NiO (100) (Fm$\bar{3}$m) on top of LaCuOS (001) (P4/nmm) by r2SCAN+rVV10 with HSE06 band edges -> hole barrier from NiO into LaCuOS -1.47 eV, electron barrier from LaCuOS into NiO 0.306 eV
MoP (10$\bar{1}$0) (P$\bar{6}$m2) contact to Ca$_{3}$SiO (001) (Pnma) by r2SCAN+rVV10 with HSE06 band edges (remark: this method failed a lab check: a barrier's change between two metals on one substrate) -> electron injection barrier 0.885 eV, hole injection barrier -0.332 eV
SrTa$_{2}$O$_{6}$ (100) (Pnma) on top of HfSe$_{3}$ (001) (P2$_{1}$/m) by r2SCAN+rVV10 with HSE06 band edges -> hole barrier from SrTa$_{2}$O$_{6}$ into HfSe$_{3}$ -1.75 eV, electron barrier from HfSe$_{3}$ into SrTa$_{2}$O$_{6}$ 2.23 eV
CH/GaGeTe vdW heterojunction by r2SCAN+rVV10 with HSE06 band edges (remark: this method failed a lab check: barrier for holes) -> hole barrier from GaGeTe into CH 0.0976 eV